{"formula": "Cs2NaNF6", "sg": "#225", "case": "6 GPa", "xc": "DFT-r2SCAN", "remark": "doubtful", "hole mass (harmonic mean over directions) [m_e]": 6.656}
{"formula": "Sc2S2Te", "sg": "#139", "xc": "DFT-PBEsol", "remark": "doubtful: the gap is so narrow that the bands may be inverted", "hole mass (harmonic mean over directions) [m_e]": 0.340}